Calculated properties

| formula | symmetry | system | theory | remark | result |
|---|---|---|---|---|---|
| LiNbS3 | Amm2 | - | PBEsol | - | average volume per atom 23 Å³ per atom |
| TaWGeSi3 | P4mm | - | r²SCAN | - | average volume per atom 14 Å³ per atom |
| ordered Ge₀.₅Sn₀.₅PbC | I4̄m2 | - | PBEsol | doubtful: the cell is unstable against strain in DFT | stiffness matrix element C11 111.5 GPa; stiffness matrix element C12 36.22 GPa; stiffness matrix element C13 62.51 GPa; stiffness matrix element C33 67.42 GPa; stiffness matrix element C44 -66.11 GPa |
| FrAgF₅ | C2/m | (010) in-plane biaxial strain of +2%, no out-of-plane cell relaxation | r²SCAN | - | minimum optical phonon frequency ω_min at the Γ point (imaginary modes negative) 39.75 cm⁻¹ |